| Formula | Symmetry | Method | Result |
|---|---|---|---|
| GaInNAs | P3m1, #156 | DFT (LDA) | density of states within about 0.2 eV of the Fermi level 0.104 states/eV per atom; shear modulus (Hill average) 40.46 GPa; Young's modulus (Hill average) 106.4 GPa; elastic constant C11 157.1 GPa; elastic constant C12 73.18 GPa; elastic constant C13 52.86 GPa |
| ReSSe | R3m, #160 | DFT (LDA) | formation energy -0.28 eV/atom |
| GaScYN3 | P3m1, #156 | GLLB-SC | hole mass (harmonic mean over directions) 0.642 m_e |
| InCd | P-6m2, #187 | DFT (PBE) | volume 25.7 Å³/atom |